{"formula": "CuMg2AlSe4", "sg": "I-4", "case": "neutral Se vacancy, Se-rich", "xc": "r²SCAN", "E_form [eV]": 3.91}
{"formula": "NaHgAsO₄", "sg": "Cmcm, #63", "case": "neutral vacancy on the O sublattice (V_{O}), O-rich chemical potentials", "xc": "r²SCAN", "E_form [eV]": 2.24}
{"formula": "Pb₂IrO₆", "sg": "Pbcn, #60", "case": "neutral vacancy on the O sublattice (V_{O}), O-rich chemical potentials", "xc": "r²SCAN", "E_form [eV]": 1.10}
{"formula": "Ba₂NiScPO₃", "sg": "P4/nmm, #129", "case": "neutral vacancy on the O sublattice (V_{O}), O-rich chemical potentials", "xc": "r²SCAN", "E_form [eV]": 6.05}
{"formula": "Rb₂CdO₂", "sg": "Pbcn, #60", "case": "neutral vacancy on the O sublattice (V_{O}), O-rich chemical potentials", "xc": "r²SCAN", "E_form [eV]": 3.45}
{"formula": "Ag₂MgGeTe₄", "sg": "I4̄2m, #121", "case": "neutral vacancy on the Te sublattice (V_{Te}), Te-rich chemical potentials", "xc": "r²SCAN+rVV10", "E_form [eV]": 1.79}
{"formula": "TlBiSe2", "sg": "R-3m", "case": "neutral Se vacancy, Se-rich", "xc": "r²SCAN", "E_form [eV]": 2.05}
{"formula": "CsLuCdTe₃", "sg": "Cmcm, #63", "case": "neutral vacancy on the Cd sublattice (V_{Cd}), Cd-rich chemical potentials", "xc": "r²SCAN+rVV10", "E_form [eV]": 2.36}
{"formula": "PbLa₂Se₄", "sg": "I4̄2d, #122", "case": "neutral vacancy on the La sublattice (V_{La}), La-rich chemical potentials", "xc": "r²SCAN+rVV10", "E_form [eV]": 7.98}
{"formula": "K₂AgVSe₄", "sg": "Fddd, #70", "case": "neutral vacancy on the Ag sublattice (v_{Ag}), Ag-rich chemical potentials", "xc": "r²SCAN+rVV10", "E_form [eV]": 1.16}
{"formula": "La4PtSe3", "sg": "Cmmm", "case": "neutral Pt vacancy, Pt-rich", "xc": "r²SCAN+rVV10", "E_form [eV]": 2.79}
{"formula": "orthorhombic lanthanum gallium oxide", "sg": "Pnma, #62", "case": "neutral vacancy on the O sublattice (V_{O}), O-rich chemical potentials", "xc": "r²SCAN", "E_form [eV]": 5.66}
{"formula": "gold monoiodide", "sg": "P4₂/ncm, #138", "case": "neutral vacancy on the I sublattice (V_{I}), I-rich chemical potentials", "xc": "r²SCAN+rVV10", "E_form [eV]": 1.90}
{"formula": "CsSmCdSe₃", "sg": "Cmcm, #63", "case": "neutral vacancy on the Se sublattice (V_{Se}), Se-rich chemical potentials", "xc": "r²SCAN+rVV10", "E_form [eV]": 3.02}
{"formula": "Na2MgGeO4", "sg": "Pc", "case": "neutral O vacancy, O-rich", "xc": "r²SCAN", "E_form [eV]": 4.64}
{"formula": "RbGeS2", "sg": "Pnma", "case": "neutral S vacancy, S-rich", "xc": "r²SCAN", "E_form [eV]": 1.49}
{"formula": "Cu₂CdSnTe₂S₂", "sg": "C2, #5", "case": "neutral vacancy on the Cu sublattice (V_{Cu}), Cu-rich chemical potentials", "xc": "r²SCAN+rVV10", "E_form [eV]": 0.38}
{"formula": "SrAg", "sg": "Pnma, #62", "case": "neutral vacancy on the Sr sublattice (V_{Sr}), Sr-rich chemical potentials", "xc": "r²SCAN", "E_form [eV]": 1.90}
{"formula": "Bi₃SbTe₂", "sg": "C2/c, #15", "case": "neutral vacancy on the Te sublattice (V_{Te}), Te-rich chemical potentials", "xc": "r²SCAN+rVV10", "E_form [eV]": -0.36}
{"formula": "BaPtAl₆", "sg": "Imm2, #44", "case": "neutral vacancy on the Ba sublattice (V_{Ba}), Ba-rich chemical potentials", "xc": "r²SCAN", "E_form [eV]": 3.10}
{"formula": "SrPtSi", "sg": "P2₁3, #198", "case": "neutral vacancy on the Pt sublattice (V_{Pt}), Pt-rich chemical potentials", "xc": "r²SCAN", "E_form [eV]": 3.54}
{"formula": "olivine-type Mg₂SnSe₄", "case": "neutral vacancy on the Se sublattice (V_{Se}), Se-rich chemical potentials", "xc": "r²SCAN", "E_form [eV]": 1.41}
{"formula": "AgGe₃Te₄", "sg": "Pm3̄m, #221", "case": "neutral vacancy on the Ge sublattice (V_{Ge}), Ge-rich chemical potentials", "xc": "r²SCAN+rVV10", "E_form [eV]": 0.20}
{"formula": "LaIrSiN", "sg": "P4/nmm, #129", "case": "neutral vacancy on the N sublattice (V_{N}), N-rich chemical potentials", "xc": "r²SCAN", "E_form [eV]": 2.72}